PET-OMat-S (machine-learned potential) gives B substituting for Si in beta-Si3N4 in P63/m (1 in 12) a substitution energy of 2.24 eV. GGA-PBE predicts that Ca substituting for Y in YC2 in Immm (under +1% of biaxial strain in the (100) plane, 1 in 8) has a substitution energy of 0.73 eV. PW91 predicts that the Hf_{Ti} defect in TiNbSi4 in F222 (substitution level 1/6) (remark: doubtful: it includes the strain energy of another functional's geometry) has a substitution energy of 0.24 eV. GGA-PBEsol predicts that the P_{C} defect in diamond (carbon) (substitution level 1/54) (remark: doubtful: it includes the strain energy of another functional's geometry) has a substitution energy of 6.30 eV. PET-OMat-S (machine-learned potential) gives the P_{N} defect (site 2 of 4) in Nb4WCN4 in P3m1 (substitution level 1/16) a substitution energy of 2.80 eV. GGA-PBEsol gives the Sb_{Sn} defect in SnSi5C6 in P3m1 (substitution level 1/4) a substitution energy of 1.31 eV. WC predicts that N substituting for O in rutile HfO2 in P42/mnm (1 in 16) (remark: doubtful: it includes the strain energy of another functional's geometry) has a substitution energy of 5.07 eV. SevenNet-0 (machine-learned potential) predicts that vanadium on the Zr site in ZrN (zirconium nitride) in I4/mmm (doped at 1 in 16, biaxially strained by +3% in the (001) plane) has a substitution energy of 2.45 eV. SevenNet-l3i5 (machine-learned potential) gives the Mo_{W} defect in Nb3W in Fm-3m (substitution level 1/8) a substitution energy of 0.03 eV. GGA-PBE gives In substituting for Sn in SnSi2Ge3 in P3m1 (1 in 4) (remark: doubtful) a substitution energy of 0.10 eV. SevenNet-l3i5 (machine-learned potential) gives the Cd_{Sn} defect in Ni2AuSn in P4/mmm (substitution level 1/8) a substitution energy of 0.18 eV. GGA-PBE gives the F_{O} defect (site 4 of 8) in HfZrTi2O8 in Pmm2 (substitution level 1/16) a substitution energy of 0.14 eV. r2SCAN+D3(BJ) predicts that the Sb_{Se} defect in Se (selenium) in P3_121 (substitution level 1/27) (remark: doubtful: it includes the strain energy of another functional's geometry) has a substitution energy of 0.20 eV. optB88-vdW predicts that the Fe_{Al} defect (site 3 of 3) in InAlPSb in P1 (substitution level 1/6) (remark: doubtful) has a substitution energy of 2.10 eV. r²SCAN predicts that the C_{N} defect (site 6 of 6) in In2Ga3AlN6 in P3m1 (substitution level 1/24) has a substitution energy of 3.46 eV. SevenNet-0 (machine-learned potential) gives the S_{F} defect in PbF2 (lead fluoride) in R-3m (doped at 1 in 16, biaxially strained by -3% in the (111) plane) a substitution energy of 4.31 eV.